| Compound | Symmetry | System | Functional | Remark | Result |
|---|---|---|---|---|---|
| BeCd2ZnS4 (beryllium cadmium zinc sulfide) | R3m, #160 | uniaxial [11-20] strain of -1.2% | DFT (r2SCAN) | - | energy relative to the unstrained cell 0.584 meV/atom; uniaxial stress, positive in tension -0.750 GPa |
| Ra3Sr3SO5 | Cm, #8 | - | DFT-LDA | doubtful: it includes the strain energy of another functional's geometry | energy of mixing from RaSrS2 and RaSrO2 in the R-3m structure 53.63 meV/atom |